DFT results

At the r2SCAN with spin–orbit coupling level, InGaN2 (Pmc21) (remark: The undoped crystal's own electrons and holes change the coefficient by 10 μV/K or more up to 10¹⁸ per cm³ at 900 K, and the second set's often at heavier doping and lower temperature too. Those values hang on the gap, and on giving electrons and holes the same relaxation time. r2SCAN usually makes a gap too narrow. HSE06 gives these bands a gap of 1.60 eV) shows an undoped a-axis Seebeck coefficient at 600 K of -481 uV/K, an undoped a-axis Seebeck coefficient at 900 K of -341 uV/K, an intrinsic b-axis thermopower at 600 K of -630 uV/K, an intrinsic b-axis thermopower at 900 K of -408 uV/K, an intrinsic S<sub>cc</sub>(600 K) of -648 uV/K and an intrinsic S<sub>cc</sub>(900 K) of -419 uV/K. According to r²SCAN, half-Heusler TmNiBi has a stiffness coefficient c<sub>11</sub> of 189 GPa, a stiffness coefficient c<sub>12</sub> of 45.4 GPa and a stiffness coefficient c<sub>44</sub> of 51.1 GPa. According to r²SCAN, ordered ZnTe<sub>0.5</sub>Se<sub>0.5</sub> (P-4m2, no. 115) has a hole effective mass in the Fröhlich model of 0.45 mₑ and an electron Fröhlich mass of 0.13 mₑ. At the r2SCAN+U+rVV10 level, CaPbMnCl<sub>6</sub> (P-31c, no. 163) (at 300 K) shows a lattice thermal conductivity (k<sub>L</sub>) of 0.88 W/m-K, a lattice thermal conductivity κ<sub>pure</sub> of isotopically pure material of 0.88 W/m-K, a phonon thermal conductivity for a grain size of 100 nm of 0.78 W/m-K, a lattice thermal diffusivity (D<sub>lat</sub>) of 0.60 mm²/s, a C<sub>V</sub> per unit volume of 1.46 MJ/(m³ K) and an anharmonic phonon linewidth as a percentage of phonon frequency (weighted by heat capacity) of 6.9. According to r²SCAN, BeCN2 (I-42d) has a wavenumber of the most intense infrared band of 2141 cm⁻¹, an intensity of the strongest infrared line of 2265 km/mol, a total intensity of the IR-active modes of 4877 km/mol and a highest polar LO phonon frequency of 2295 cm⁻¹. According to r²SCAN, Sm<sub>2</sub>OSeF<sub>2</sub> (P6<sub>3</sub>/m, no. 176) (at 600 K) has a lattice thermal conductivity (k<sub>L</sub>) of 1.9 W/m-K, a lattice thermal conductivity κ<sub>pure</sub> of isotopically pure material of 1.9 W/m-K, a phonon thermal conductivity for a grain size of 100 nm of 1.6 W/m-K, a lattice thermal diffusivity (D<sub>lat</sub>) of 0.80 mm²/s, a C<sub>V</sub> per unit volume of 2.35 MJ/(m³ K) and an anharmonic phonon linewidth as a percentage of phonon frequency (weighted by heat capacity) of 3.8. At the PBEsol+U level, CrVO4-type VPO4 (Cmcm) shows a highest polar LO phonon frequency of 1143 cm⁻¹. According to r2SCAN+U and HSE06, Ca2Mo3O8 (P63mc) (remark: signs depend on the cell's orientation) has a piezoelectric stress coefficient e<sub>15</sub> of 0.23 C/m2, a piezoelectric stress coefficient e<sub>31</sub> of 0.18 C/m2 and a piezoelectric stress coefficient e<sub>33</sub> of -0.33 C/m2. According to r2SCAN+rVV10, PtP<sub>2</sub>S<sub>6</sub> (C2, no. 5) (at 300 K) has a phonon frequency at 50% of cumulative κ<sub>lat</sub> (grain size 100 nm) of 57 cm⁻¹ and a phonon frequency at 90% of cumulative κ<sub>lat</sub> (grain size 100 nm) of 108 cm⁻¹. According to r²SCAN, BaPt2S3 (P41212) (at 300 K) has a phonon frequency at 50% of cumulative κ<sub>lat</sub> (grain size 100 nm) of 55 cm⁻¹ and a phonon frequency at 90% of cumulative κ<sub>lat</sub> (grain size 100 nm) of 365 cm⁻¹. At the r2SCAN with spin–orbit coupling level, CdS (R3m) shows a thermopower of the undoped material at 900 K assuming DOS-proportional scattering of -890 uV/K. According to r2SCAN+U, inverse spinel cobalt gallate (Imma, no. 74) has a mean phonon frequency ⟨ω⟩ for Co atoms of 235 cm⁻¹, a mean phonon frequency ⟨ω⟩ for Ga atoms of 239 cm⁻¹ and a mean phonon frequency ⟨ω⟩ for O atoms of 472 cm⁻¹.